DD-PBE0 run on self-trapped holes (a peroxide at charge +2) in amorphous Ga-Zn oxide (Ga:Zn = 1:5), within a few Å of an O atom contributing to the VBM, initially fourfold coordinated by Ga (1.89 Å) and Zn (2.02, 2.08, 2.16 Å) (remark: a learned potential made the glass; not checked against measurements, and a related check on crystals missed; one site in one model) finished: (2+/0) thermodynamic transition level below the conduction band edge = 1.94 eV, (2+/0) thermodynamic transition level above the valence band edge = 1.69 eV
G0W0@ωB97X-D3(BJ)//ωB97X-D3(BJ) run on gaseous GeH3Cl, name: chlorogermane finished: vertical ionization energy from occupied level 1 (counted from the HOMO, degenerate levels as one) = 11.6 eV, vertical ionization energy from occupied level 2 (counted from the HOMO, degenerate levels as one) = 13.3 eV, vertical ionization energy from occupied level 3 (counted from the HOMO, degenerate levels as one) = 13.5 eV, vertical ionization energy from occupied level 4 (counted from the HOMO, degenerate levels as one) = 19.1 eV
r²SCAN+rVV10 run on silicon-rich hydrogenated amorphous silicon nitride (SiN:H) with 13% H (modelled as Si52N56H16), reaction Si-Si + NH3 → Si-NH2 + H-Si of one molecule with one Si-Si bond, at one 2.43 Å bond picked for a low transition state, with the attacked Si bonded to 3 N and 1 Si, and the leaving Si to 1 H, 2 N and 1 Si at angles of 106°, 110° and 117° to the bond, in the product (remark: the glass is a bond-switching model; other bonds change too) finished: Bader charge on the attacked Si atom = 3.09 e, Bader charge on the leaving Si atom = 2.94 e, Bader charge q of the N from the incoming molecule = -1.70 e, Bader charge on the transferred H atom = -0.65 e
RPBE on rescaled r²SCAN geometries run on MoSi2 (I4/mmm), free-standing 1.19 nm thick (101) film, 12 atomic layers, both faces Si-terminated and cut 0.99 Å above the next Mo layer, with 7.4 F atoms/nm² adsorbed in an ordered layer on the top face, 300 K, current along [010] (remark: not checked against measurements) finished: ballistic conductance per unit width at E − EF = -0.2 eV = 5.91 G₀/nm, ballistic conductance per unit width at E − EF = -0.1 eV = 5.26 G₀/nm, ballistic conductance per unit width at E − EF = +0.1 eV = 3.73 G₀/nm, ballistic conductance per unit width at E − EF = +0.2 eV = 3.11 G₀/nm
PBEsol on r²SCAN geometries run on Ta₂N (P-31m, no. 162), In interstitial defect (Inᵢ) (remark: not checked against measurements) finished: heat of solution of In from bulk indium = 9.11 eV
ωB97M-V/SMD//B3LYP-D4 run on Zr-O bond scission by aqueous HF₂⁻ in ZrF₃-OSi(OH)₃ (a model cluster for Zr silicate), microsolvated by 3 additional H2O, etchant at 1 M, associative route (new group binds the metal first), not the lowest identified (remark: this method missed its lab check; the metal has fewer neighbors than in many solids, so may react far more easily than its film; the metal may hold too few waters; ωB97M-V's barriers on metals are below measured ones; forms with a further bridge, which can be much lower, were left out) finished: ΔG‡ at 25 °C (maximum rise in G from the reactants or any prior minimum) = 36.2 kJ/mol
RPBE on r²SCAN geometries run on zirconium interstitial in amorphous Ru₇₀Ta₃₀, seeded in the largest open-volume sites and relaxed, site-averaged (remark: the same calculation in r2SCAN missed its lab check; a learned potential made the glass; single hops understate the barrier to diffusion) finished: single-hop diffusion barrier, easiest hop = 1.90 eV
r²SCAN ΔSCF on r²SCAN+rVV10 geometries run on NH-terminated TiN(111) (1 ML of NH on the sites of the next N layer), C atom (in C7H13N2Ti; bonded to H, 2 C and Ti; one of 5 alike) of the adsorbed product of the step N-Ti(C5H5)(NMe2)2* + NH3 → N-Ti(C5H5)(NH2)(NMe2)* + HNMe2 (earlier: TiCp(NMe2)3 binds at N-H and loses NMe2 as HNMe2), surface coverage 1.08 nm⁻² (remark: its lab check passed, but had no case like this; an idealized termination; the product may have lower forms; the hole is probably overscreened in this small cell; a charge-transfer final state, so the main line may lie higher) finished: C 1s BE (vs. EF, one-point calibration to experiment) = 285.50 eV
r²SCAN-D4/SMD//B3LYP-D4 run on aqueous cleavage of the Si-Ge bond of SiH2-Ge on an edge of a ten-atom cage cut from silicon and capped with H, as on a (100) face, with Si elsewhere (a cluster model of SiGe) by F⁻, explicit solvation by 3 further H2O, 1 mol dm⁻³ etchant, by an associative mechanism (remark: this method missed its lab check; the change with temperature is unreliable; ωB97M-V's barriers for Ge and SiGe are far above those from measured etch rates) finished: log10 of the per-bond transition state theory rate in s⁻¹ at 80 °C in 1 M etchant = -0.3
RPBE//rev-vdW-DF2 run on SiH₃CH₃(ads) on (Co,Si)-terminated CoSi(100) (Si precoverage = 13.7 atoms/nm²), simulation cell of 1.17 nm² in the surface plane (remark: the same calculation in rev-vdW-DF2 missed its lab check on clean surfaces) finished: E_ads (negative if bound) = 0.19 eV
PBEsol on rescaled r²SCAN geometries run on Mo (Im-3m, no. 229), interstitial oxygen atom paired with a substitutional phosphorus atom on the molybdenum site, pair at 1.81 Å in a cell of 108 lattice sites, no bridging host atoms, 5 Mo in the first shell of O (remark: not checked against measurements; the interaction reaches far, so further shells and periodic images may matter) finished: E_bind (> 0 attractive, < 0 repulsive) = 0.773 eV
DFT-r2SCAN run on carbon diffusion along the (20-21)[1-210] symmetric tilt grain boundary in hexagonal close-packed ruthenium (remark: this method missed its lab check) finished: solute segregation energy from the preferred site in bulk ruthenium (negative for binding) = -1.26 eV
PBEsol (partly with r²SCAN force constants) + T-matrix and Boltzmann transport run on ZnInGaO₄ (R3m, no. 160), Sr dopant on a Zn site (SrZn), ordered structure, neutral charge state, defect concentration 1×10²⁰ cm⁻³ (remark: the same calculation in r2SCAN missed its lab check; the real, disordered material conducts heat much less well) finished: mode-averaged phonon scattering rate at 0.5 THz due solely to defect-induced mass disorder = 0.00069 ns⁻¹, mode-averaged phonon scattering rate at 1 THz due solely to defect-induced mass disorder = 0.013 ns⁻¹, mode-averaged phonon scattering rate at 1.5 THz due solely to defect-induced mass disorder = 0.084 ns⁻¹, mode-averaged phonon scattering rate at 2 THz due solely to defect-induced mass disorder = 0.43 ns⁻¹, mode-averaged phonon scattering rate at 3 THz due solely to defect-induced mass disorder = 7.1 ns⁻¹, mode-averaged phonon scattering rate at 4 THz due solely to defect-induced mass disorder = 14 ns⁻¹
DFT-r2SCAN run on SiO2 on Si(001) (model 3), Si dangling bond (backed by three Si, a centre of the Pb family) near the interface, 0.9 Å into the Si from interface 1, total charge 0, reaction: Si-F → bare Si + F in a nearby bond (remark: one path at one site in one model; not checked against measurements) finished: ΔE_rxn = 1.73 eV
RPBE//r²SCAN+rVV10 run on H-passivated Ge(001)-(2×1), reaction GeH3SiH3(g) + H* → GeH3* + SiH4(g) (exchange with a surface group; the two bonds swap partners) at a surface Sn atom next to Ge, 2.56 nm² slab cell (remark: not checked against measurements; the path's product lies well above the lowest) finished: Eb,rev referenced to the adsorbed products = 0.93 eV
rev-vdW-DF2 run on pristine Cu(111) slab, band of the Mo-O stretch of O bonded to Mo (one mode per cell) at the reacting site after the step MoO2Cl2 → MoOCl2* + O*, lateral cell size 0.9 nm² (remark: such values missed their lab check in r2SCAN+rVV10; the product may have lower forms) finished: harm. freq. = 982 1/cm